r2SCAN on r2SCAN+rVV10 geometries run on (2×2)-O/Ru(0001) (0.25 ML, hcp hollow), intact adsorbed SiH(NMe2)3, adsorbed at a surface density of 0.99 × 10¹⁴ per cm² (remark: at best metastable, as a reacted form is lower) finished: work function after adsorption = 3.44 eV
r2SCAN on r2SCAN+rVV10 geometries run on Mo(110), with half a layer of O in threefold hollows (2×1), intact adsorbed EtOH, coverage 0.89 per nm² finished: work function after adsorption = 4.07 eV
r2SCAN on r2SCAN+rVV10 geometries run on pristine RuAl(110), intact adsorbed acetylacetone (enol), adsorbed at a surface density of 1.00 × 10¹⁴ per cm² finished: work function after adsorption = 3.85 eV
r2SCAN on r2SCAN+rVV10 geometries run on bare (111)-oriented iridium surface, reacted ZnMe2 (split into CH3Zn (on Ir) and CH3 (on Ir)), adsorbed at a surface density of 0.98 × 10¹⁴ per cm² (remark: other products may be lower) finished: work function after adsorption = 5.35 eV